{"formula": "K3WF8", "sg": "Cmc21", "xc": "HSE06", "computed Eg [eV]": 2.04}
{"formula": "Rb6UMo4O18", "sg": "C2/c, no. 15", "xc": "r²SCAN", "average volume of rubidium atoms by Bader partitioning [Å^3]": 26.4, "average volume of uranium atoms by Bader partitioning [Å^3]": 14.8, "average volume of molybdenum atoms by Bader partitioning [Å^3]": 11.3, "average volume of oxygen atoms by Bader partitioning [Å^3]": 18.5}